Relaxed structures from a DFT study of perovskite CaTiO3 with 2 In for Ti and 1 O vacancy in 8 formula units; lowest arrangement found, stress-free

They can include metastable forms, forms that only their symmetry keeps from distorting, and reference structures, such as a clean host or a free molecule. Many lattices were held, and may come from another functional. Learned potentials proposed many of the starting structures, and made any amorphous part.

A crystal, started in the perovskite structure (8 Ca, 2 In, 23 O and 6 Ti atoms), loosely relaxed in PBEsol with the lattice free:
39
Lattice="7.6501 0.0039 0.0168 0.0039 7.7391 -0.1041 0.0168 -0.104 7.793" pbc="T T T"
O 5.386 1.612 0.041
Ca 3.735 3.589 0.049
O 1.52 6.193 -0.042
Ca 3.727 7.597 0.004
O 3.779 5.517 1.362
O 6.352 3.78 1.506
O 1.569 3.934 1.556
O 7.416 1.127 1.829
Ti 5.816 2.113 1.806
Ti 1.893 5.813 1.771
In 5.764 5.752 1.859
In 1.877 1.861 1.96
O 4.003 2.288 2.236
O 2.437 7.599 2.253
O 0.083 6.074 2.429
Ca 0.094 4.045 3.671
Ca 0.092 0.153 3.889
O 6.09 2.259 3.919
O 2.229 5.401 3.917
O 5.306 5.557 3.915
O 1.534 2.256 4.009
Ca 3.818 3.682 4.083
Ca 3.729 7.472 4.129
O 1.671 -0.048 5.541
O 6 0.014 5.5
O 3.831 1.74 5.471
O 7.637 5.446 5.568
Ti 5.768 1.862 5.721
Ti 1.913 5.703 5.716
Ti 1.899 1.877 5.839
Ti 5.694 5.699 5.82
O 3.791 6.115 6.03
O 2.17 3.841 6.182
O 5.44 3.866 6.162
O 7.635 2.094 6.262
Ca 7.619 0.083 7.517
Ca 0.116 4.039 7.489
O 6.03 6.221 7.643
O 2.245 1.509 7.691

A crystal, started in the perovskite structure (8 Ca, 2 In, 23 O and 6 Ti atoms), loosely relaxed in PBEsol with the lattice free:
39
Lattice="7.6475 0.0249 -0.0487 0.0249 7.7521 -0.0235 -0.0487 -0.0234 7.7842" pbc="T T T"
O 6.16 1.936 -0.004
O 2.352 5.601 -0.007
O 5.093 3.874 1.58
O 1.389 7.609 1.584
O 0.061 5.211 1.658
O 4.095 1.198 1.758
Ti 5.662 2.191 1.792
Ti 1.926 5.798 1.82
In 5.733 5.84 1.818
In 1.93 1.888 1.95
O 7.407 2.012 2.433
O 2.224 3.93 2.36
O 3.737 6.239 2.365
Ca 0.221 4.029 3.805
O 5.254 2.333 3.918
Ca 3.902 4.271 3.856
O 6.058 5.698 3.918
O 1.548 6.044 3.944
Ca 0.2 0.188 4.007
Ca 3.951 0.173 3.972
O 2.131 1.493 4.01
O 6.027 0.181 5.453
O -0.005 2.316 5.541
O 2.212 3.92 5.523
O 3.841 6.181 5.548
Ti 5.709 2.053 5.676
Ti 1.937 2.027 5.788
Ti 1.879 5.901 5.75
Ti 5.752 5.911 5.799
O 1.636 0.028 6.131
O 5.48 4.048 6.127
O 3.833 1.734 6.176
O 0.023 5.64 6.182
Ca 7.529 0.08 7.527
Ca 3.63 3.752 7.541
Ca 7.579 3.827 7.517
O 1.689 2.313 7.697
O 5.583 6.556 7.67
Ca 3.588 7.663 7.651

A crystal, started in the perovskite structure (8 Ca, 2 In, 23 O and 6 Ti atoms), loosely relaxed in PBEsol with the lattice free:
39
Lattice="7.6828 0.0125 0.0328 0.0124 7.8694 0.0014 0.0328 0.0015 7.7002" pbc="T T T"
O 5.497 5.521 0.036
O 1.743 2.69 0.089
Ca 7.691 7.507 0.139
O 2.37 6.169 0.28
O 0.097 5.698 1.586
O 5.672 7.616 1.571
O 3.603 1.489 1.666
Ti 1.9 2.13 1.841
O 0.33 1.16 1.935
In 5.887 1.818 1.904
Ti 5.73 5.747 1.912
Ti 1.944 5.659 2.017
O 6.001 3.878 2.396
O 3.911 5.612 2.423
O 1.836 3.872 2.529
O 1.749 6.605 3.6
Ca 3.922 7.794 3.616
Ca 3.956 3.618 3.8
O 2.204 1.687 3.911
O 6.219 6.249 3.887
O 5.524 1.569 3.961
Ca 0.07 0.207 4.088
Ca 7.615 4.219 4.051
O 5.489 4.076 5.444
O 7.686 2.423 5.511
O 2.39 3.996 5.483
O 4.041 6.565 5.569
Ti 1.996 2.032 5.722
Ti 5.785 5.911 5.671
Ti 5.86 1.892 5.821
In 2.04 6.057 5.759
O 3.874 1.817 6.101
O 7.688 5.662 6.073
O 6.174 0.108 6.195
O 1.533 0.271 6.16
Ca 3.939 3.82 7.345
O 5.897 2.471 7.638
Ca 7.537 4.002 7.596
Ca 4.086 7.799 7.566

A crystal, started in the perovskite structure (8 Ca, 2 In, 23 O and 6 Ti atoms), loosely relaxed in PBEsol with the lattice free:
39
Lattice="7.7702 0.015 -0.0212 0.015 7.7744 -0.0722 -0.0211 -0.0724 7.6598" pbc="T T T"
O 5.422 2.328 -0.033
O 1.633 5.379 0.011
Ca 7.77 7.596 0.062
Ca 0.09 3.683 0.205
O 7.744 1.644 1.543
O 2.358 7.712 1.474
O 5.527 0.067 1.572
O 3.885 5.258 1.616
Ti 5.86 1.947 1.839
In 5.909 5.782 1.799
Ti 2.028 5.895 1.825
Ti 1.952 1.928 1.899
O 6.285 3.759 2.138
O 3.839 2.1 2.178
O 1.651 3.751 2.168
O 0.198 6.229 2.178
Ca 3.976 0.123 3.555
Ca 3.79 3.95 3.58
O 1.547 1.552 3.748
O 2.527 6.062 3.706
O 6.009 1.678 3.802
Ca 0.046 3.475 3.814
Ca 7.614 -0.001 3.913
O 5.795 6.207 3.966
O 2.081 3.732 5.284
O 5.278 3.931 5.434
O 3.723 1.472 5.48
Ti 1.915 1.826 5.663
In 2.001 5.826 5.687
Ti 5.84 1.905 5.753
Ti 5.579 5.762 5.77
O 1.229 -0.012 5.915
O 7.622 2.383 5.868
O 6.053 0.092 6.09
O 3.941 6.118 6.398
O 6.592 5.508 7.301
Ca 3.682 3.855 7.452
Ca 3.928 0.333 7.598
O 2.116 2.095 7.586

A crystal, started in the perovskite structure (8 Ca, 2 In, 23 O and 6 Ti atoms), loosely relaxed in PBEsol with the lattice free:
39
Lattice="7.7036 0.0113 -0.0601 0.0112 7.8289 -0.0387 -0.06 -0.0387 7.7343" pbc="T T T"
Ca 3.868 3.967 0.005
Ca 7.569 4.264 -0.03
O 1.526 5.954 0.158
O 5.721 3.893 1.374
O 3.587 1.287 1.546
O 3.867 6.025 1.485
O 0.322 1.34 1.843
In 5.83 1.84 1.821
Ti 5.678 5.813 1.95
Ti 2.012 2.09 1.979
Ti 1.902 5.655 1.966
O 2.433 3.909 2.218
O 0.053 5.42 2.253
O 5.925 7.605 2.364
O 2.122 6.598 3.554
Ca 3.915 0.155 3.656
Ca 0.112 0.063 3.831
O 2.148 1.735 3.785
O 5.482 2.246 3.845
O 5.409 5.375 3.777
Ca 7.343 3.993 4.029
Ca 3.76 3.819 4.194
O 1.593 3.904 5.258
O 7.529 6.17 5.298
O 5.301 7.757 5.419
O 7.623 1.652 5.495
In 1.88 5.971 5.699
Ti 5.697 5.974 5.714
Ti 5.759 1.989 5.768
Ti 1.873 2.092 5.931
O 3.775 2.329 5.987
O 6.041 3.846 5.996
O 3.864 5.49 6.066
O 2.067 0.211 6.243
Ca -0.005 0.02 7.511
O 5.833 1.381 7.534
Ca 4.005 7.662 7.496
O 6.051 6.166 7.606
O 1.634 2.641 7.693

A crystal, started in the perovskite structure (8 Ca, 2 In, 23 O and 6 Ti atoms), relaxed in r2SCAN+rVV10 with the lattice free:
39
Lattice="7.6807 0.005 -0.0882 0.005 7.7431 0.0002 -0.0881 0.0002 7.7764" pbc="T T T"
Ca 7.65 7.666 -0.044
O 4.019 2.03 1.389
O 3.79 5.21 1.602
O 1.391 3.901 1.676
In 1.861 1.855 1.881
In 5.779 5.735 1.911
Ti 1.933 5.781 1.857
O 7.418 1.18 1.966
Ti 5.788 2.082 1.99
O 2.527 7.575 2.093
O 0.109 6.199 2.327
O 6.11 3.766 2.465
Ca 3.902 3.855 3.722
O 5.38 1.57 3.759
Ca 0.323 3.986 3.827
O 2.208 2.26 3.908
O 2.228 5.46 3.914
O 5.388 6.29 3.894
Ca 7.399 0.007 3.986
Ca 3.635 0.059 4.107
O 7.609 2.282 5.333
O 1.664 7.738 5.435
O 5.348 3.958 5.549
O -0.044 5.581 5.515
Ti 1.861 5.837 5.733
Ti 5.641 5.811 5.741
Ti 1.801 1.988 5.765
Ti 5.713 1.926 5.851
O 6.046 0.091 5.998
O 3.799 1.708 6.061
O 2.039 3.88 6.144
O 3.786 6.151 6.108
Ca 3.902 3.8 7.541
Ca 0.065 3.952 7.491
O 1.507 1.549 7.587
O 6.038 2.332 7.645
O 6.065 5.677 7.643
Ca 3.397 0.061 7.697
O 1.579 6.098 7.734

A crystal, started in the perovskite structure (8 Ca, 2 In, 23 O and 6 Ti atoms), relaxed in LDA with the lattice free:
39
Lattice="7.5999 0.0036 -0.1035 0.0036 7.6511 0.0027 -0.1037 0.0028 7.6843" pbc="T T T"
Ca 7.555 7.566 -0.025
O 3.969 2.015 1.346
O 1.341 3.862 1.641
O 3.741 5.122 1.563
Ti 1.91 5.709 1.848
O 7.341 1.164 1.943
In 1.839 1.837 1.855
In 5.711 5.665 1.876
Ti 5.724 2.061 1.95
O 2.523 7.486 2.069
O 0.103 6.154 2.299
O 6.036 3.723 2.465
O 5.309 1.541 3.715
Ca 3.866 3.818 3.661
Ca 0.335 3.935 3.779
O 5.309 6.227 3.835
Ca 7.293 0.008 3.931
O 2.189 2.265 3.856
O 2.202 5.386 3.85
Ca 3.584 0.056 4.062
O 1.623 0.005 5.337
O 7.511 2.273 5.252
O -0.06 5.504 5.435
O 5.263 3.9 5.477
Ti 1.773 1.957 5.69
Ti 5.575 5.749 5.662
Ti 1.829 5.77 5.677
Ti 5.641 1.906 5.759
O 5.989 0.08 5.919
O 3.739 1.674 5.991
O 3.732 6.098 6.031
O 2.01 3.841 6.081
Ca 3.867 3.748 7.428
Ca 0.05 3.899 7.377
O 1.459 1.508 7.492
O 6.004 5.587 7.537
Ca 3.32 0.064 7.607
O 5.96 2.31 7.557
O 1.541 6.048 7.629

A crystal, started in the perovskite structure (8 Ca, 2 In, 23 O and 6 Ti atoms), relaxed in PBEsol with the lattice free:
39
Lattice="7.6737 0.004 -0.0952 0.004 7.7434 -0.0009 -0.0952 -0.0009 7.7702" pbc="T T T"
Ca 7.639 7.653 -0.034
O 4.02 2.015 1.376
O 3.781 5.181 1.612
O 1.375 3.899 1.676
In 1.856 1.851 1.884
In 5.77 5.725 1.915
Ti 1.931 5.777 1.856
O 7.4 1.165 1.96
Ti 5.777 2.077 2.002
O 2.534 7.567 2.1
O 0.111 6.198 2.342
O 6.098 3.759 2.49
Ca 3.894 3.857 3.73
O 5.371 1.562 3.762
Ca 0.328 3.993 3.828
O 2.208 2.269 3.91
O 2.224 5.448 3.92
O 5.381 6.302 3.897
Ca 7.374 0.007 3.987
Ca 3.629 0.063 4.114
O 7.598 2.297 5.329
O 1.656 7.738 5.423
O -0.044 5.577 5.52
O 5.327 3.965 5.551
Ti 1.845 5.847 5.727
Ti 5.618 5.812 5.743
Ti 1.789 2 5.765
Ti 5.704 1.923 5.86
O 6.053 0.096 5.999
O 3.792 1.705 6.062
O 3.779 6.17 6.108
O 2.038 3.877 6.156
Ca 3.9 3.785 7.538
Ca 0.06 3.96 7.481
O 1.495 1.527 7.582
O 6.025 2.353 7.64
O 6.065 5.676 7.639
Ca 3.363 0.069 7.691
O 1.573 6.101 7.736

A crystal, started in the perovskite structure (8 Ca, 2 In, 23 O and 6 Ti atoms), relaxed in PBEsol with the lattice free:
39
Lattice="7.6852 0.0091 -0.0911 0.009 7.7593 -0.009 -0.0914 -0.009 7.7476" pbc="T T T"
Ca 7.672 7.643 -0.08
O 4.018 2.009 1.44
O 1.381 3.879 1.636
O 3.8 5.178 1.572
Ti 5.84 2.157 1.763
Ti 1.943 5.762 1.818
O 7.379 1.127 1.947
In 1.831 1.829 1.857
In 5.788 5.738 1.882
O 2.525 7.561 2.058
O 0.129 6.175 2.306
O 6.116 3.774 2.471
Ca 3.914 3.796 3.63
O 5.387 1.632 3.824
Ca 0.337 3.988 3.794
O 5.412 6.373 3.849
O 2.199 2.238 3.88
O 2.248 5.423 3.873
Ca 7.41 7.741 3.942
Ca 3.629 0.079 4.053
O 7.617 2.321 5.337
O 1.671 7.737 5.368
O 5.331 3.995 5.498
O -0.036 5.595 5.463
Ti 5.69 1.918 5.65
Ti 1.802 2.006 5.742
Ti 5.62 5.834 5.689
Ti 1.862 5.857 5.665
O 6.061 0.124 5.987
O 3.792 1.72 6.058
O 2.042 3.871 6.109
O 3.792 6.191 6.051
Ca 0.055 3.986 7.404
O 1.508 1.486 7.544
Ca 3.908 3.779 7.468
O 6.081 5.713 7.583
Ca 3.385 0.054 7.65
O 6.021 2.453 7.666
O 1.592 6.08 7.676
